Crystal, Space group, Theory, Remark, Formation energy from the elements [eV atom⁻¹], lab value
GeBiSbSe₄, R3m, rev-vdW-DF2, -, -0.29, -
InGaAl₂O₆, R32, DFT-PBE, -, -2.27, -
SnSi₃, Pmn2₁, DFT (r2SCAN), -, 0.11, -
vacancy-ordered double perovskite cesium hexabromoplatinate, Fm-3m, DFT (r2SCAN), -, -1.36, -
In₃Al₃Sb₅P, Cm, DFT (LDA), -, -0.14, -
ZrTi₃O₈, Cmmm, SevenNet-l3i5 (machine-learned potential), -, -3.07, -
HfTiSe₄, C2/m, PET-OMAD-S (machine-learned potential), doubtful: it includes the strain energy of another functional's geometry, -1.22, -
Sb₄Sn₃Ge₅, P2, DFT-PBE, -, 0.17, -
FeTeS, Pmn2₁, MS2, doubtful: it includes the strain energy of another functional's geometry, -0.42, -
CaMg, Cmmm, DFT-PBE, -, -0.05, -
PtCu₂, I4/mmm, DFT-PBEsol, -, -0.10, -
Bi4SSe3Te2, C2/m, PET-MAD-S 1.6+D3(BJ) (machine-learned potential), -, -0.42, -
InGa₂AlSb₂As₂, Cm, SevenNet-l3i5 (machine-learned potential), -, -0.24, -
Al₆As₂PSb₃, Pmm2, PET-OMat-S (machine-learned potential), -, -0.30, -
CuAu-type NaBi, -, AM05, -, -0.32, formation enthalpy = -15.6 kcal/mol (298 K)
Na₃LiH₄, Pm-3m, PET-OMAD-S (machine-learned potential), -, -0.23, -